DFT results

| crystal | space group | method | remark | hole eff. mass (directional harmonic avg.) [m_e] |
|---|---|---|---|---|
| Zn3MoO6 | R-3 | DFT (LDA) | - | 2.832 |
| NaMgBi | F-43m | mTASK | - | 0.258 |
| Mo2WN6 | C222 | BEEF-vdW | doubtful | 0.767 |
| Ba2MgTe2Cl2 | I4/mmm | TASK | - | 0.536 |